DFT results

Q: What does transition-state theory on optB88-vdW//r²SCAN+rVV10 give for the reaction O-H* + CoCp2 → O-Co(C5H5)* + CpH (CoCp2 = bis(cyclopentadienyl)cobalt) at a full inhibitor layer of bis(dimethylamino)dimethylsilane (bound by SiMe2(NMe2)2 + H* → SiC4H12N* + C2H7N; 2.1 per nm²), less one molecule per cell, on amorphous SiO2 film surface with an areal OH density of 4.1/nm² (1.45 nm² cell, gas at 10 Pa) (remark: not checked against measurements; one patch of a glass that a learned potential made; the reference layer relaxed to a lower form; the slab has a lower form; with estimated vibrations)?
A: The E_a,des of the gaseous product at 250 °C (Arrhenius) is 1.00 eV and the lg(k_des/s⁻¹) for gaseous product desorption, T = 250 °C is 9.0.

Q: What does transition-state theory on HSE06-D3(BJ)//r²SCAN+rVV10 give for the reaction Mo(CO)6 → Mo(CO)5* + CO on amorphous Si3N4 with 4.3 NH2 and 4.3 NH per nm² (1.16 nm² cell, gas at 10 Pa) (remark: not checked against measurements; its edge-sharing tetrahedra may be unusually reactive; one patch of a glass that a learned potential made; the slab has a lower form)?
A: The E_a,des of the gaseous product at 250 °C (Arrhenius) is 0.26 eV and the lg(k_des/s⁻¹) for gaseous product desorption, T = 250 °C is 11.9.

Q: What does transition-state theory on ωB97M-V//r²SCAN+rVV10 give for the reaction O-H* + HfCpCl3 → O-HfCl3* + CpH (HfCpCl3 = trichloro(cyclopentadienyl)hafnium) at a full inhibitor layer of bis(dimethylamino)dimethylsilane (bound by SiMe2(NMe2)2 + H* → SiC4H12N* + C2H7N; 1.7 per nm²), less one molecule per cell, on amorphous HfO2 film surface with an areal OH density of 6.7/nm² (1.19 nm² cell, gas at 10 Pa) (remark: not checked against measurements; includes a rearrangement of the surface; one patch of a glass that a learned potential made; other bonds change too; with estimated vibrations)?
A: The E_a,des of the gaseous product at 250 °C (Arrhenius) is 0.82 eV and the lg(k_des/s⁻¹) for gaseous product desorption, T = 250 °C is 8.8.